Computed values

Compound; Symmetry; Theory; Result
InTeBr; Pnnm; r2SCAN+rVV10; "conduction-band density of states effective mass 0.24 m_0; lightest principal electron mass 0.18 m_0; m*e along the heaviest axis 0.36 m_0; interband spacing to the next-higher band at the electron band edge 0.64 eV; DOS effective mass md* for holes 1.75 m_0; hole effective mass in the lightest direction 0.66 m_0"
Na₂CuSb (sodium copper antimonide); Cmcm; r2SCAN+rVV10; "conduction-band density of states effective mass 0.41 m_0; lightest principal electron mass 0.20 m_0; m*e along the heaviest axis 0.72 m_0; interband spacing to the next-higher band at the electron band edge 0.09 eV; DOS effective mass md* for holes 0.59 m_0; hole effective mass in the lightest direction 0.43 m_0"
ZrCl₂ (zirconium chloride); P6₃/mmc; r2SCAN+D4; "conduction-band density of states effective mass 2.74 m_0; minimum energy separation to the next conduction band for states near the CBM 0.21 eV; lightest principal electron mass 0.81 m_0; m*e along the heaviest axis 0.97 m_0; interband spacing to the next-higher band at the electron band edge 0.44 eV; DOS effective mass md* for holes 1.97 m_0"
rhombohedral GeSe; -; r2SCAN+rVV10; "conduction-band density of states effective mass 0.74 m_0; lightest principal electron mass 0.16 m_0; m*e along the heaviest axis 0.34 m_0; interband spacing to the next-higher band at the electron band edge 0.75 eV; DOS effective mass md* for holes 1.47 m_0; hole effective mass in the lightest direction 0.20 m_0"
Tl₃TaS₄ (thallium tantalum sulfide); I4̄3m; r²SCAN; "conduction-band density of states effective mass 3.39 m_0; lightest principal electron mass 1.22 m_0; m*e along the heaviest axis 1.22 m_0; interband spacing to the next-higher band at the electron band edge 0.00 eV; DOS effective mass md* for holes 4.54 m_0; hole effective mass in the lightest direction 1.19 m_0"
AlGeTe; R3̄m; r2SCAN+rVV10; "conduction-band density of states effective mass 0.14 m_0; lightest principal electron mass 0.08 m_0; m*e along the heaviest axis 0.47 m_0; interband spacing to the next-higher band at the electron band edge 1.17 eV; DOS effective mass md* for holes 0.54 m_0; hole effective mass in the lightest direction 0.15 m_0"
Y₄C₂SeI₂; P3̄m1; r2SCAN+rVV10; "conduction-band density of states effective mass 1.515 m_0; lightest principal electron mass 0.28 m_0; m*e along the heaviest axis 5.928 m_0; interband spacing to the next-higher band at the electron band edge 0.59 eV; DOS effective mass md* for holes 1.187 m_0; hole effective mass in the lightest direction 0.461 m_0"
double perovskite Sr₂InSbO₆; -; r²SCAN; "conduction-band density of states effective mass 0.38 m_0; lightest principal electron mass 0.35 m_0; m*e along the heaviest axis 0.41 m_0; interband spacing to the next-higher band at the electron band edge 2.99 eV; DOS effective mass md* for holes 3.98 m_0; hole effective mass in the lightest direction 2.24 m_0"
SnICl; Pnma; r2SCAN+rVV10; "conduction-band density of states effective mass 1.432 m_0; lightest principal electron mass 0.25 m_0; m*e along the heaviest axis 2.71 m_0; interband spacing to the next-higher band at the electron band edge 0.03 eV; DOS effective mass md* for holes 3.866 m_0; hole effective mass in the lightest direction 0.688 m_0"
Na₂GeSeCl₂; P2₁/m; r2SCAN+rVV10; "conduction-band density of states effective mass 0.61 m_0; lightest principal electron mass 0.14 m_0; interband spacing to the next-higher band at the electron band edge 0.26 eV; DOS effective mass md* for holes 0.51 m_0; hole effective mass in the lightest direction 0.15 m_0; splitting between the top two valence bands at the VBM 0.18 eV"
příbramite (CuSbSe2); Pnma; r2SCAN+D4; "conduction-band density of states effective mass 0.79 m_0; minimum energy separation to the next conduction band for states near the CBM 0.00 eV; lightest principal electron mass 0.16 m_0; m*e along the heaviest axis 0.78 m_0; interband spacing to the next-higher band at the electron band edge 0.02 eV; DOS effective mass md* for holes 0.85 m_0"
SrPb₂O₃ (strontium lead oxide); P2₁3; r²SCAN; "conduction-band density of states effective mass 2.25 m_0; lightest principal electron mass 0.61 m_0; m*e along the heaviest axis 0.61 m_0; interband spacing to the next-higher band at the electron band edge 0.00 eV; DOS effective mass md* for holes 0.31 m_0; hole effective mass in the lightest direction 0.32 m_0"
Na₂CrAs (sodium chromium arsenide); Cmcm; r2SCAN+rVV10; "conduction-band density of states effective mass 0.63 m_0; lightest principal electron mass 0.21 m_0; m*e along the heaviest axis 2.36 m_0; interband spacing to the next-higher band at the electron band edge 0.52 eV; DOS effective mass md* for holes 0.99 m_0; hole effective mass in the lightest direction 0.58 m_0"
Li2MgCdSb2; I-42d; r²SCAN; "conduction-band density of states effective mass 0.60 m_0; lightest principal electron mass 0.33 m_0; m*e along the heaviest axis 0.37 m_0; interband spacing to the next-higher band at the electron band edge 0.12 eV; DOS effective mass md* for holes 1.08 m_0; hole effective mass in the lightest direction 0.40 m_0"
defect chalcopyrite CdGa₂Te₄; I4̄; r2SCAN+rVV10; "conduction-band density of states effective mass 0.40 m_0; lightest principal electron mass 0.30 m_0; m*e along the heaviest axis 0.40 m_0; interband spacing to the next-higher band at the electron band edge 0.12 eV; DOS effective mass md* for holes 1.19 m_0; hole effective mass in the lightest direction 0.57 m_0"
InPS₄; I4̄; r²SCAN; "conduction-band density of states effective mass 0.63 m_0; lightest principal electron mass 0.56 m_0; m*e along the heaviest axis 0.65 m_0; interband spacing to the next-higher band at the electron band edge 0.66 eV; DOS effective mass md* for holes 1.66 m_0; hole effective mass in the lightest direction 0.82 m_0"
monoclinic NaSbS₂; C2/c; r2SCAN+rVV10; "conduction-band density of states effective mass 1.47 m_0; lightest principal electron mass 0.20 m_0; m*e along the heaviest axis 4.60 m_0; interband spacing to the next-higher band at the electron band edge 0.14 eV; DOS effective mass md* for holes 0.37 m_0; hole effective mass in the lightest direction 0.23 m_0"
CsCrI₃ (cesium chromium iodide); C2/c; r2SCAN+rVV10; "conduction-band density of states effective mass 6.68 m_0; lightest principal electron mass 1.48 m_0; interband spacing to the next-higher band at the electron band edge 2.10 eV; DOS effective mass md* for holes 4.24 m_0; hole effective mass in the lightest direction 2.39 m_0; hole effective mass in the heaviest direction 10.75 m_0"
LaMgAsI₂; P2/m; r2SCAN+rVV10; "conduction-band density of states effective mass 1.33 m_0; lightest principal electron mass 0.31 m_0; m*e along the heaviest axis 13.03 m_0; interband spacing to the next-higher band at the electron band edge 1.16 eV; DOS effective mass md* for holes 1.82 m_0; hole effective mass in the lightest direction 0.37 m_0"
BaTeO₃; P1̄; r²SCAN; "conduction-band density of states effective mass 2.99 m_0; lightest principal electron mass 0.87 m_0; m*e along the heaviest axis 12.14 m_0; interband spacing to the next-higher band at the electron band edge 0.44 eV; DOS effective mass md* for holes 3.14 m_0; hole effective mass in the lightest direction 0.67 m_0"
Sr₄Ga₅Al₃O₁₆ (strontium gallium aluminum oxide); P1; r²SCAN; "conduction-band density of states effective mass 0.41 m_0; lightest principal electron mass 0.40 m_0; m*e along the heaviest axis 0.43 m_0; interband spacing to the next-higher band at the electron band edge 2.30 eV; DOS effective mass md* for holes 11.82 m_0; hole effective mass in the lightest direction 7.94 m_0"
Zn₃MoN₄ (zinc molybdenum nitride); Pmn2₁; r²SCAN; "conduction-band density of states effective mass 4.02 m_0; lightest principal electron mass 1.37 m_0; m*e along the heaviest axis 2.67 m_0; interband spacing to the next-higher band at the electron band edge 0.00 eV; DOS effective mass md* for holes 1.59 m_0; hole effective mass in the lightest direction 1.44 m_0"
PbCdI4; C2/m; r2SCAN+rVV10; "conduction-band density of states effective mass 0.50 m_0; lightest principal electron mass 0.33 m_0; m*e along the heaviest axis 0.80 m_0; interband spacing to the next-higher band at the electron band edge 0.68 eV; DOS effective mass md* for holes 1.21 m_0; hole effective mass in the lightest direction 0.57 m_0"
SnAs₂S; Pmn2₁; r2SCAN+rVV10; "conduction-band density of states effective mass 0.43 m_0; lightest principal electron mass 0.12 m_0; m*e along the heaviest axis 0.64 m_0; interband spacing to the next-higher band at the electron band edge 1.24 eV; DOS effective mass md* for holes 0.48 m_0; hole effective mass in the lightest direction 0.13 m_0"
Mg₂GeO₄; Imma; r²SCAN; "conduction-band density of states effective mass 0.34 m_0; lightest principal electron mass 0.31 m_0; m*e along the heaviest axis 0.37 m_0; interband spacing to the next-higher band at the electron band edge 1.64 eV; DOS effective mass md* for holes 7.49 m_0; hole effective mass in the lightest direction 1.92 m_0"
FeN (iron nitride); F4̄3m; r²SCAN; "conduction-band density of states effective mass 0.94 m_0; lightest principal electron mass 0.97 m_0; m*e along the heaviest axis 0.97 m_0; interband spacing to the next-higher band at the electron band edge 0.92 eV; DOS effective mass md* for holes 1.68 m_0; hole effective mass in the lightest direction 0.68 m_0"
Mg₂CdP₂ (magnesium cadmium phosphide); P3̄m1; r²SCAN; "conduction-band density of states effective mass 0.55 m_0; lightest principal electron mass 0.23 m_0; m*e along the heaviest axis 0.37 m_0; interband spacing to the next-higher band at the electron band edge 3.99 eV; DOS effective mass md* for holes 2.56 m_0; hole effective mass in the lightest direction 0.25 m_0"
delafossite AgScO₂; -; r²SCAN; "conduction-band density of states effective mass 0.79 m_0; lightest principal electron mass 0.30 m_0; m*e along the heaviest axis 1.33 m_0; interband spacing to the next-higher band at the electron band edge 2.15 eV; DOS effective mass md* for holes 4.05 m_0; hole effective mass in the lightest direction 0.82 m_0"
RbFeSe₂ (rubidium iron selenide); C2/c; r2SCAN+rVV10; "conduction-band density of states effective mass 4.58 m_0; lightest principal electron mass 2.16 m_0; m*e along the heaviest axis 11.51 m_0; interband spacing to the next-higher band at the electron band edge 0.13 eV; DOS effective mass md* for holes 1.75 m_0; hole effective mass in the lightest direction 0.63 m_0"
Cd₂TeI₂; I4̄m2; r2SCAN+rVV10; "conduction-band density of states effective mass 0.20 m_0; lightest principal electron mass 0.20 m_0; m*e along the heaviest axis 0.23 m_0; interband spacing to the next-higher band at the electron band edge 1.83 eV; DOS effective mass md* for holes 1.97 m_0; hole effective mass in the lightest direction 0.71 m_0"
AgCuI2; P-4m2; r2SCAN+D4; "conduction-band density of states effective mass 0.19 m_0; minimum energy separation to the next conduction band for states near the CBM 1.84 eV; lightest principal electron mass 0.20 m_0; m*e along the heaviest axis 0.20 m_0; interband spacing to the next-higher band at the electron band edge 1.92 eV; DOS effective mass md* for holes 1.84 m_0"
GaTeBr; P3m1; r2SCAN+rVV10; "conduction-band density of states effective mass 1.81 m_0; lightest principal electron mass 0.32 m_0; m*e along the heaviest axis 1.16 m_0; interband spacing to the next-higher band at the electron band edge 1.60 eV; DOS effective mass md* for holes 1.56 m_0; hole effective mass in the lightest direction 0.63 m_0"